With GGA-PBEsol, we obtain for monoclinic CsRbCdBe2O4 (Cm) a theoretical lowest direct bandgap of 2.476 eV.
With HSEsol, we obtain for NaAlSe2S (Cm) a theoretical lowest direct bandgap of 0.921 eV and a directional harmonic mean hole mass ⟨1/mh*⟩⁻¹ of 0.151 m0.